Calculated properties

DD-RSH-CAM run on cubic GaSb, Mn_Ga center (remark: an unsure finite-size correction; spin-orbit coupling matters here, and is left out; may be too deep; less sure for a partly filled d or f shell; this method missed its lab check) finished: transition level above valence band (0/-1) = 0.13 eV, transition level below conduction band (0/-1) = 0.89 eV
ωB97M-V//ωB97X-D3(BJ) run on decomposition of gaseous NOI⁻ (loosely associated fragments) into neutral NI and the O⁻ anion (remark: not checked against measurements) finished: dissociation energy at 0 K = 6.59 eV
CCSD(T)//PBE0-D3(BJ) run on gas-phase reaction YCp2(OH) → YCp2 + OH (remark: not checked against measurements; the program warned about an electronic state) finished: bond dissociation enthalpy at 298 K = 530.4 kJ/mol
r2SCAN run on a-InGaZnO (In:Ga:Zn = 1:4:1), O atom (bonded to 1 In and 2 Ga; 3.27 Å from the defect) at an O vacancy holding two H (charge +2; as one H on metal and a hydroxyl; the missing O was bonded to 1 In and 2 Ga; nearest metals Ga at 1.6 Å, Ga at 2.0 Å, In at 2.6 Å, Ga at 3.2 Å and Ga at 3.3 Å) (remark: not checked against measurements; a learned potential made the glass; without the cell's charged background, about 0.2 eV higher per unit of positive charge; with the core hole its sign may differ) finished: initial-state O 1s binding-energy shift (relative to its element's mean in the defect-free film) = 0.03 eV, initial-state O 1s binding-energy shift (relative to the same atom without the defect) = 0.04 eV
HSE06-D3//r²SCAN+rVV10 run on H2O2/monoclinic ZrO2(-111) adsorption system, bare surface, coverage 0.75 per nm², reacted: split into O2H (on Zr) and H (on O), 1 O-H bond opened (remark: other products may be lower) finished: reactive adsorption energy from the gas (negative if exothermic) = -1.97 eV
scalar-relativistic r²SCAN run on an isolated pair of neutral Ar and Y atoms, lowest electronic state found finished: highest occupied orbital energy (3.25 Å apart) = -3.07 eV, highest occupied orbital energy (3.5 Å apart) = -3.12 eV
r2SCAN run on monoclinic Ga2O3, C_i center, total magnetic moment 1 μB for q = -1 and 0 μB for q = -2 (remark: the host also self-traps holes; such barriers missed their lab check, and real ones can be far lower) finished: Marcus capture barrier (hole capture at charge -2) = 0.79 eV
rev-vdW-DF2 on r²SCAN+rVV10 geometries run on isolated Ag atom on a suspended pristine GaSe monolayer (remark: not checked against measurements) finished: barrier to pass through the sheet from where it lands = 1.36 eV